Simulation summary

Task: estimate the r2SCAN+rVV10 result for indium-doped wurtzite Al0.83Sc0.17N (16.7% of cation sites) (stress-free, Al32Sc8In8N48 SQS supercell, one configuration).
Answer: Q_Bader(Al), mean 2.49 e, Q_Bader(In), mean 1.53 e, Q_Bader(Sc), mean 1.89 e and Q_Bader(N), mean -2.23 e

Task: estimate the r2SCAN+rVV10 result for wurtzite AlN with La on 33.3% of the cation sites ((0001) film at -1% biaxial strain, one quasi-random Al32La16N48 cell).
Answer: Q_Bader(Al), mean 2.47 e, Q_Bader(La), mean 1.79 e and Q_Bader(N), mean -2.24 e

Task: estimate the r2SCAN+rVV10 result for B-doped layered hexagonal Al0.75Sc0.25N (8.33% of cation sites, layers held flat) (+1% biaxial strain relative to the wurtzite phase's (0001) plane, one Al32Sc12B4N48 SQS cell).
Answer: Q_Bader(Al), mean 2.51 e, Q_Bader(B), mean 2.26 e, Q_Bader(Sc), mean 1.87 e and Q_Bader(N), mean -2.33 e

Task: estimate the DFT-r2SCAN result for a-Ti35Al15N50 (spin-restricted) (remark: a learned potential made the glass).
Answer: average net Bader charge of Al 2.34 e, average net Bader charge of N -1.94 e and average net Bader charge of Ti 1.77 e

Task: estimate the r2SCAN+rVV10 result for layered hexagonal (held flat) AlN with O on 12.5% of the anion sites and compensating vacancies on 4.17% of the cation sites (stress-free, Al46N42O6 cell).
Answer: Q_Bader(Al), mean 2.53 e, Q_Bader(N), mean -2.52 e and Q_Bader(O), mean -1.75 e

Q: What does r2SCAN+rVV10 give for cubic rocksalt (B1) Al0.67Sc0.33N with 16.7% gadolinium substitution on the cation sublattice (stress-free, Al24Sc16Gd8N48 SQS supercell, one configuration)?
A: The Q_Bader(Al), mean is 2.50 e, the Q_Bader(Sc), mean is 1.89 e, the Q_Bader(Gd), mean is 1.86 e and the Q_Bader(N), mean is -2.19 e.

Q: What does r2SCAN+rVV10 give for Al0.75Sc0.25N, layered hexagonal, buckling suppressed by constraint, Si dopant on 18.8% and compensating V_cation on 6.25% of cation sites (stress-free, Al24Sc12Si9N48 SQS supercell, one configuration)?
A: The Q_Bader(Al), mean is 2.52 e, the Q_Bader(Si), mean is 3.14 e, the Q_Bader(Sc), mean is 1.89 e and the Q_Bader(N), mean is -2.32 e.

Task: estimate the r2SCAN+rVV10 result for B and La co-doped wurtzite AlN (8.33% and 8.33% of cation sites, respectively) (stress-free, Al40B4La4N48 SQS supercell, one configuration).
Answer: Q_Bader(Al), mean 2.49 e, Q_Bader(B), mean 2.22 e, Q_Bader(La), mean 1.80 e and Q_Bader(N), mean -2.41 e

Task: estimate the r2SCAN+rVV10 result for rock salt AlN with Sc on 33.3% of the cation sites (stress-free, one quasi-random Al32Sc16N48 cell).
Answer: Q_Bader(Al), mean 2.52 e, Q_Bader(Sc), mean 1.89 e and Q_Bader(N), mean -2.31 e

Q: What does r2SCAN+rVV10 give for non-polar orthorhombic (Pbcn) HfO2 with Al on 12.5% of the cation sites and compensating vacancies on 3.12% of the O sites, with the dopants clustered on neighbouring sites (no external stress, supercell composition Hf28Al4O62)?
A: The Q_Bader(Al), mean is 2.58 e, the Q_Bader(Hf), mean is 2.73 e and the Q_Bader(O), mean is -1.40 e.

Task: estimate the r2SCAN+rVV10 result for gadolinium-doped wurtzite AlN (16.7% of cation sites) ((0001) thin film under -1% biaxial strain, one quasirandom Al40Gd8N48 supercell).
Answer: Q_Bader(Al), mean 2.49 e, Q_Bader(Gd), mean 1.86 e and Q_Bader(N), mean -2.39 e

Task: estimate the r2SCAN+rVV10 result for rock salt Al0.67Sc0.33N with Lu on 4.17% of the cation sites (stress-free, one quasi-random Al30Sc16Lu2N48 cell).
Answer: Q_Bader(Al), mean 2.52 e, Q_Bader(Sc), mean 1.89 e, Q_Bader(Lu), mean 1.94 e and Q_Bader(N), mean -2.29 e